{"formula": "PH₃ adsorbed on GaN(101̄0) whose surface Ga and N atoms each bind a single F and a single H, respectively", "case": "non-dissociative adsorption, θ = 1.01 nm⁻²", "xc": "r2SCAN+rVV10", "closest nonbonded contact between adsorbate P and surface H [Å]": 2.72, "largest Δd(P-H) on adsorption [Å]": -0.007}